Mg₃Fe₃(PO₄)₄ (P1, No. 1) by r²SCAN+U -> elastic constant (C45) -2.1 GPa, elastic constant (C46) -1.8 GPa, elastic constant (C56) -0.8 GPa
Sr3FeTc2O9 (P-3m1) by r²SCAN+U -> electrons per atom (filled shells, Fe 3d) 5.7, band centre from the Fermi level (filled shells, Fe 3d) -6.68 eV, electrons per atom (filled shells, Tc 4d) 4.7, band centre from the Fermi level (filled shells, Tc 4d) -4.39 eV, electrons per atom (filled shells, O 2p) 5.1, band centre from the Fermi level (filled shells, O 2p) -4.10 eV
MnNiPtZn (I4̄m2, No. 119) by r²SCAN -> largest spin moment within a sphere 3.86 μB
Cs₂CeAg₂Te₄ (C2/m, No. 12) by r²SCAN+rVV10 -> electrons per atom (filled shells, Cs 5p) 6.0, band centre from the valence band top (filled shells, Cs 5p) -8.85 eV, electrons per atom (filled shells, Ag 4d) 9.9, band centre from the valence band top (filled shells, Ag 4d) -4.00 eV, electrons per atom (filled shells, Ce 5d) 2.2, electrons per atom (filled shells, Ce 4f) 1.1
Bi₂CoFeO₆ (P4mm, No. 99) by r²SCAN+U -> energy above hull 34 meV/atom, density 7.91 g/cm³, formation energy with spin-orbit coupling -1.297 eV/atom
GeP₃ (Pmm2, No. 25) by r²SCAN -> field gradient Vzz (Ge) 5.31 ×10²¹ V/m², field gradient's asymmetry (Ge) 0.19, quadrupole coupling size (Ge) 25.2 MHz, highest NQR line (Ge) 4.18 MHz
Ca₃Pt (Pnma, No. 62) by r²SCAN -> states at the Fermi level per eV per atom of its element (Ca 3d) 0.43, states at the Fermi level per eV per atom of its element (Pt 5d) 0.10
ScCu3 (R-3m) by r²SCAN -> states at the Fermi level 0.67 per eV per atom
CrB₆H₁₆ (P1̄, No. 2) by r²SCAN+rVV10 -> other spins edge below the valence band top 2.36 eV, other spins edge above the conduction band bottom 0.42 eV
BaCaAgAu (Amm2, No. 38) by r²SCAN -> absorption of a small sphere in water (400 to 700 nm) 37 μm²/μm³, absorption of a small sphere in water (700 to 1350 nm) 8.7 μm²/μm³
Ca₂MgGaN (P4/mmm, No. 123) by r²SCAN -> elastic constant (C11) 110 GPa, elastic constant (C12) 25.5 GPa, elastic constant (C13) 37.3 GPa, elastic constant (C33) 130 GPa, elastic constant (C44) 55.0 GPa, elastic constant (C66) 29.7 GPa
MnNi₅Zn₄ (P4/mmm, No. 123) by r²SCAN -> field gradient Vzz (Mn) 1.28 ×10²¹ V/m², field gradient's asymmetry (Mn) 0.00, quadrupole coupling size (Mn) 10.2 MHz, highest NQR line (Mn) 3.06 MHz